Simulation summary

r²SCAN+D4 predicts that TiI3Br in Pc, no. 7 has a cell volume per atom of 37.1 Å3/atom.